First-principles data

[rigid-ion Morse (force field)] alpha-LiAlO2: Hill-averaged shear modulus G_H = 106.5 GPa, Young's modulus (Voigt–Reuss–Hill average) = 268.6 GPa, elastic stiffness constant C11 = 425.2 GPa, elastic stiffness constant C12 = 146.6 GPa, elastic stiffness constant C13 = 81.37 GPa, elastic stiffness constant C33 = 273.9 GPa
[rev-vdW-DF2] HgCdSe2 [P3m1, No. 156], at p = 2 GPa: volume = 29.1 Å^3/atom
[r2SCAN meta-GGA] ScGa3Al4N8 [Cm, No. 8]: average distance from the Sc site to its 4 nearest neighbors = 2.044 Å
[DFT (PBE)] Ba2LaTaO6 [R-3, No. 148]: a = 6.195 Å, lattice constant c = 14.92 Å, crystal density = 6.936 g/cm3, mean NN distance = 2.201 Å, shortest O–neighbor distance in the first coordination shell = 2.020 Å, maximum first-shell O–neighbour separation r_max = 2.020 Å